{"formula": "NbCs₂Cl₄I₂", "sg": "I4/mmm", "xc": "PBEsol", "computed band gap [eV]": 0.0}
{"formula": "Pd₅Se", "sg": "C2/m", "case": "(100) slab, thickness t = 15.4 Å", "xc": "HSE06", "computed band gap [eV]": 0.0}
{"formula": "SiGe2N4", "sg": "P21/m", "case": "(010) surface, 7.6 Å film", "xc": "PBEsol", "computed band gap [eV]": 0.9}
{"formula": "AuCu3Al2", "sg": "I41/amd", "xc": "HSE12s", "computed band gap [eV]": 0.0}
{"formula": "AuNaBr₂", "sg": "R3̄m", "xc": "RS-DDH", "computed band gap [eV]": 5.3}
{"formula": "ordered InTe₀.₅S₀.₅", "sg": "R3m", "xc": "TASK", "computed band gap [eV]": 1.4}
{"formula": "CdMn₄Ta", "sg": "F4̄3m", "xc": "AM05", "computed band gap [eV]": 0.0}
{"formula": "NiBiSe", "sg": "P213", "xc": "HSE06", "computed band gap [eV]": 0.0}